{"formula": "titania", "case": "film with its surfaces parallel to the (100) planes, about 9 Å thick", "xc": "DFT-r2SCAN", "conduction band minimum below the vacuum level [eV]": 5.33}
{"formula": "zinc-blende Si0.5Ge0.5", "sg": "F-43m, #216", "xc": "PET-OMAD-S (machine-learned potential)", "heat of formation [eV atom⁻¹]": 0.01}
{"formula": "ordered Sn0.25Ge0.75 (11-20) surface", "sg": "P3m1, #156", "case": "4.2 Å film, hydrogen-capped", "xc": "DFT-r2SCAN", "conduction band minimum below the vacuum level [eV]": 2.68}
{"formula": "ReSTe", "sg": "R3m", "xc": "rev-vdW-DF2", "calculated bandgap [eV]": 0.00}